* HfO2(-111) (monoclinic, clean surface), S atom (in SH; bonded to H, and to Hf of the surface) of reacted H2S (split into SH (on Hf) and H (on O)), surface concentration Γ = 0.76 nm⁻²: PBEsol ΔSCF on r2SCAN+rVV10 geometries (remark: its lab check passed, but had no case like this; other products may be lower) S 2p3/2 core-electron binding energy (CEBE) from the adsorbate-free substrate's vacuum level on a scale anchored to one measured line 166.85 eV
* amorphous SiO2 (low density), one N2 molecule: transition-state theory on r2SCAN on r2SCAN+rVV10 geometries (remark: not checked against measurements; the glass is a bond-switching model; uncertain by an order of magnitude or more; a real film may be far more permeable; in some cells one of the path's saddles is unconfirmed, so the barrier may be too low, or the top is approximate, as no saddle converged, or what the saddle joins is unconfirmed, or the barrier is only a lower bound for its path) decadic logarithm of the gas permeability coefficient in mol/(m s Pa), low-concentration limit, 25 °C, median of 5 model cells -17.1, decadic logarithm of the gas permeability coefficient in mol/(m s Pa), low-concentration limit, 200 °C, median of 5 model cells -16.0, decadic logarithm of the gas permeability coefficient in mol/(m s Pa), low-concentration limit, 400 °C, median of 5 model cells -15.3, decadic logarithm of the gas permeability coefficient in mol/(m s Pa), low-concentration limit, 900 °C, median of 5 model cells -14.5
* zinc-blende SiGe (F-43m), N on Si's site, an ordered alloy, charge -1, atom: Ge with 3 Si at 2.39 to 2.40 Å and 1 N at 3.05 Å, 3.1 Å from the defect: PBEsol ΔSCF on r2SCAN geometries (remark: such values missed their lab check; metastable, as the same atoms form a lower defect; one k-point can split like atoms by about 0.3 eV) binding-energy shift of the Ge 2p photoemission peak from its position in the defect-free material -1.09 eV
* reaction cyclo[C(CH3)(NCH3)N(CH3)Si]* → SiN(C(CH3)(NCH3))(CH3)* on Ir(111): r2SCAN+rVV10//rev-vdW-DF2 (remark: not checked against measurements) ΔE of reaction with adsorbates at infinite separation -0.17 eV
* polar orthorhombic (Pca21) ZrO2 with Ti on 6.25% of the cation sites, (001) film at -3% biaxial strain, one quasi-random Zr30Ti2O64 cell: r2SCAN+rVV10 average Bader charge of Ti 2.35 e, average Bader charge of Zr 2.68 e, average Bader charge of O -1.33 e
* aqueous-phase Si–O bond scission via O-attack of NH2OH on the SiO2 model cluster Si(OH)2F-OSiH3, extra explicit waters: 3, etchant: 1 M, mechanism: associative: ωB97M-V/SMD//B3LYP-D4 (remark: this method missed its lab check) ΔG of the reactant complex vs. separated reactants (25 °C) 17.7 kJ/mol, Gibbs energy of activation Δ‡G for TS1 measured from the isolated reactants (formation of the Si-O bond, 25 °C) 38.2 kJ/mol, G_rel of the 1st intermediate (adduct, T = 25 °C, referenced to separated reactants) 14.0 kJ/mol, ΔG(separated reactants → TS2) at 25 °C (H transfer) 69.1 kJ/mol, G_rel of intermediate 2 (adduct, 25 °C, reference: reactants at infinite separation) 67.0 kJ/mol, Gibbs free energy of TS3 (Si-O bond cleavage) relative to the separated reactants at 25 °C 72.9 kJ/mol
* initially bare amorphous InGaZnO4, after adsorbing 3.4 HBr per nm², reaction HBr(g) → HBr(surface, split or whole), 1.16 nm² cell: RPBE//r2SCAN+rVV10 (remark: not checked against measurements; a rebuilt layer, which a real surface needn't reach; one patch of a glass that a learned potential made) average ΔE of reaction over the coverage range from zero to the present coverage -1.72 eV, coverage-averaged reaction energy, 1.7 nm⁻² → this coverage -1.60 eV
* gaseous GeCl2(NEt2), name: dichloro(diethylamido)germanium: B2GP-PLYP-D3(BJ)//ωB97X-D3(BJ) (remark: not checked against measurements; the ion is at best metastable) adiabatic ionization potential 7.14 eV
* bare (0001)-oriented ruthenium surface, Cl atom (bonded to Hf, and to 2 Ru of the surface; one of 2 alike) of intact adsorbed HfCp2Cl2, surface concentration Γ = 0.99 nm⁻²: RPBE ΔSCF on r2SCAN+rVV10 geometries (remark: not checked against measurements; at best metastable, as a reacted form is lower) core-level Cl 2p3/2 binding-energy shift (relative to Cl bonded to Hf in gaseous HfCp2Cl2, after adding the adsorbate-free surface's work function) -0.02 eV
* In-Zn-O in the amorphous phase (In:Zn at. ratio 1:1), O vacancy (charge +1): HSE06 on r2SCAN geometries (remark: not checked against measurements; a learned potential made the glass; such forms are almost never the stable ones; most sites may ionize in a larger cell; some sites aren't minima in HSE06) SD of the complete ESR hyperfine pattern from In, Ga and H (17-site average) 264.1 mT, narrowest overall EPR linewidth (standard deviation) from In, Ga and H hyperfine interactions across 17 sites 15.9 mT, largest overall EPR linewidth (standard deviation) from In, Ga and H hyperfine interactions across 17 sites 549.4 mT, site-to-site scatter (1σ, 17 sites) in the standard deviation of the entire EPR pattern arising from In, Ga and H hyperfine interactions 159.9 mT
* amorphous In-Ga oxide (In:Ga = 2:1), Ga atom (bonded to 4 O; 3.05 Å from the defect) at an O vacancy holding one H (charge +1; as H on metal; the missing O was bonded to 1 In and 2 Ga; nearest metals Ga at 2.1 Å, Ga at 2.5 Å, In at 3.1 Å, Ga at 3.2 Å and Ga at 3.6 Å): LAK on r2SCAN geometries (remark: such values missed their lab check; a learned potential made the glass) ⁷¹Ga quadrupolar coupling constant C_Q -7.6 MHz
* sinoite (N2OSi2), interstitial Na atom (Na_i): r2SCAN (remark: this charge state isn't settled) Q_Bader(Na), q = -1 0.86 e, Q_Bader(Na), q = -2 0.88 e
* gas-phase dissociative electron attachment e⁻ + IrCp(C2H4)(CO) → Ir(C2H4)(CO)⁻ + Cp: B2GP-PLYP-D3(BJ)//ωB97X-D3(BJ) (remark: not checked against measurements) Eth (thermochemical, 0 K) 2.51 eV
* diamond cubic Si (Fd-3m), vacancy of Si, in its lowest form at each charge: DD-r2SCAN (remark: the spin is unsure) V_rel (q = -1, EF = VBM) -20.6 Å³, Ω_rel for q = -1 with EF at the conduction-band minimum -17.9 Å³, minimum dE_f/dε over defect orientations for biaxial tensile strain in the (001) plane, q = -1, EF at the VBM 78 meV/%, maximum dE_f/dε over defect orientations for biaxial tensile strain in the (001) plane, q = -1, EF at the VBM 328 meV/%, minimum ∂E_form/∂ε over orientations, uniaxial tension along [110] with lateral relaxation, charge state -1, Fermi level at Ev 37 meV/%, maximum strain derivative of the defect formation energy over orientations, uniaxial tension along [110], charge state -1, Fermi level at the VBM 232 meV/%
* alpha-Al2O3 (R-3c), Na on Al's site, charge -2, atom: O with 3 Al at 1.77 to 1.87 Å and 1 Na at 2.04 Å, 2.0 Å from the defect: HSE06 ΔSCF on r2SCAN geometries (remark: such values missed their lab check) binding-energy shift of the O 1s photoemission peak from its position in the defect-free material -1.75 eV
* half-Heusler BiMgNi, structure optimized with r2SCAN: HSE06 + Boltzmann transport with a constant mean free path (remark: not checked against measurements) relative resistivity change in a transverse magnetic field (orbital effect, averaged over three axes, B times mean free path of 100 T nm) 0.80 %, relative resistivity change in a transverse magnetic field (orbital effect, averaged over three axes, B times mean free path of 1000 T nm) 20 %, orbital contribution to the longitudinal magnetoresistance at Bλ = 100 T nm, averaged over x, y and z 1.0 %, orbital contribution to the longitudinal magnetoresistance at Bλ = 1000 T nm, averaged over x, y and z 19 %
* a-InGaZnO (In:Ga:Zn = 1:1:2), Ga atom (bonded to 4 O and 1 H; to 5 O without the defect; 2.02 Å from the defect) at an O vacancy holding one H (charge -1; as H on metal; the missing O was bonded to 1 In, 1 Ga and 2 Zn; nearest metals In at 1.7 Å, In at 2.1 Å, Zn at 2.2 Å, Ga at 2.7 Å and Zn at 3.2 Å): r2SCAN (remark: not checked against measurements; a learned potential made the glass; metals trap two of the electrons, and in HSE06 such forms are almost never as stable as charge +1; includes a lasting rearrangement of the glass; without the cell's charged background, about 0.2 eV higher per unit of positive charge; with the core hole its sign may differ) ΔEB(Ga 1s, initial state) with respect to the pristine-film Ga average -0.04 eV, initial-state Ga 1s core-level shift (CLS) from the same atom's binding energy in the pristine structure 0.33 eV
* the gas-phase reaction GaMe2(SiMe3) → GaMe2 + SiMe3: a collision-limit estimate on ωB97M(2)//PBE0-D3(BJ) (remark: not checked against measurements) maximum possible log10 k∞ at 200 °C, k∞ in s⁻¹ -14.0, maximum possible log10 k∞ at 300 °C, k∞ in s⁻¹ -8.4, maximum possible log10 k∞ at 400 °C, k∞ in s⁻¹ -4.5
* NTi (Fm-3m, cubic), freestanding 0.37 nm (111) film, 3 atomic planes, top and bottom surfaces terminated by titanium: PBEsol on rescaled r2SCAN geometries (remark: this method missed its lab check on elements' work functions) work function 4.61 eV
* cyclo[CH(SiH2)CHCHCHCH](ads) → cyclo[CH(SiH)CHCHCHCH](ads) + H(ads) on the mixed Ru/Si-terminated (110) surface of CsCl-structured RuSi: rev-vdW-DF2 (remark: this method missed its lab check) ETS − EIS, with the adsorbed reactant as initial state 0.50 eV
* decomposition of adsorbed SiH2N(C(CH3)(NCH(CH3)2))(CH(CH3)2) to adsorbed N,N'-diisopropylacetamidinate and adsorbed SiH2 on Co(0001), iPr-amd: N,N'-diisopropylacetamidinate: harmonic transition-state theory on optB88-vdW//rev-vdW-DF2 (remark: the same calculation in rev-vdW-DF2 missed its lab check on barriers; the barrier may be far too high, as the path may not begin at the reactant's lowest pose; further bonds break past the saddle) log10 of the forward rate constant in s⁻¹ at 200 °C 0.3, log10 of the forward rate constant in s⁻¹ at 300 °C 2.3, log10 of the forward rate constant in s⁻¹ at 400 °C 3.7, log10 of the site-normalized backward rate constant in s⁻¹ at unit coverages, 300 °C 1.5
* substitutional Mo at the Si site 1.9 Å below the Co/Si-terminated CoSi2(110) surface: r2SCAN+rVV10 on rescaled rev-vdW-DF2 geometries (remark: the same calculation in rev-vdW-DF2 missed its lab check on pure metals) formation energy of substitutional Mo on the Si site (referenced to the elemental solids) 0.72 eV, ΔE_seg (this site minus the equivalent site at 3.8 Å depth) -0.15 eV
* a-InGaZnO (In:Ga:Zn = 2:3:1), O atom (bonded to 2 In and 1 Ga; 3.86 Å from the defect) at interstitial H (charge +1; as a hydroxyl; nearest metals Ga at 2.4 Å, In at 2.6 Å, In at 2.9 Å, Zn at 3.0 Å and Ga at 3.1 Å): HSE06 on r2SCAN geometries (remark: such values missed their lab check; a learned potential made the glass; includes a lasting rearrangement of the glass) oxygen-17 quadrupolar coupling C_Q 5.08 MHz
* single hydrogen atom at an oxygen vacancy site in amorphous In-Sn-Zn oxide, cation ratio In:Sn:Zn = 3:1:2, site mean: HISS (remark: a learned potential made the glass; not checked against measurements; some of its traps are shallow in r2SCAN, and may ionise in a larger cell) trap depth Ec − Et (+/-) -0.72 eV, position of the +1/-1 charge-state transition below the conduction band bottom, once each charge state has taken any downhill hop -0.75 eV
* H atom loss from gaseous TiH2Cl to form TiHCl: r2SCAN-D4//ωB97X-D3(BJ) (remark: not checked against measurements) 0 K bond dissociation energy 2.54 eV
* reaction MoCp(CO)2(NO)* → MoCp(CO)(NO)* + CO* on Mo(321) precovered with 1.8 (Cp) per nm², supercell area of 1.67 nm²: harmonic transition-state theory on rev-vdW-DF2 (remark: this method missed its lab check on clean surfaces' barriers; an adsorbed state may be short-lived; may be too fast, as any rise to the separated fragments isn't counted) log10 of the forward rate constant in s⁻¹ at 200 °C 8.0, log10 of the forward rate constant in s⁻¹ at 300 °C 8.8, log10 of the forward rate constant in s⁻¹ at 400 °C 9.4
* 4H-CSi, complex of Si on the C site and Si-site vanadium, 4H polytype, charge +2, Cs symmetry, local vibrational mode: the 3rd highest of 5, mostly of atoms other than the defect's Si, in a phonon gap: PBEsol at r2SCAN's lattice (remark: its lab check passed, but had no case like this) mode frequency (harmonic) 677 cm^-1
* cubic BN, Si–H complex (Si_B–H_i), lowest-energy configuration for each charge state: DD-r2SCAN (remark: the pair may not be bound; not checked against measurements) trap level Et − Ev (2+/0) 2.89 eV, dε(+2/0)/dP, referenced to the VBM -6 meV/GPa, linear pressure coefficient of E_CBM − ε(+2/0) 10 meV/GPa
* gaseous Mg(thd)⁺, singlet, cation of: (2,2,6,6-tetramethyl-3,5-heptanedionato)magnesium: ωB97X-D3(BJ) energy of zero-point vibrations 7.767 eV
* gas-phase reaction As(tBu)Cl2 → AsCl2 + tBu: a collision-limit estimate on CCSD(T)//PBE0-D3(BJ) (remark: not checked against measurements) maximum possible log10 k∞ at 200 °C, k∞ in s⁻¹ -7.5, maximum possible log10 k∞ at 300 °C, k∞ in s⁻¹ -2.7, maximum possible log10 k∞ at 400 °C, k∞ in s⁻¹ 0.7
* antiferrodistortive O3SrTi, Ti-site Al (Al_Ti), charge +1, spin 1, about C1 symmetry, nucleus: Al with 6 O at 1.87 to 1.94 Å, part of the defect, 1.94 Å from the atom with the most spin: r2SCAN on HSE06 geometries (remark: some of the distortion may be the host's own; the isotropic part lacks core polarization) isotropic hyperfine parameter a for ²⁷Al -16.0 MHz, b(²⁷Al) = (A∥ − A_iso)/2 -0.11 MHz
* gaseous SiMe2(NHMe), name: dimethyl(methylamido)silicon: CCSD(T)//ωB97X-D3(BJ) (remark: not checked against measurements) vertical ionization potential 6.57 eV, adiabatic ionization potential 5.53 eV, vertical electron affinity 0.24 eV, electron affinity (adiabatic) 0.82 eV, VDE of the anion 1.53 eV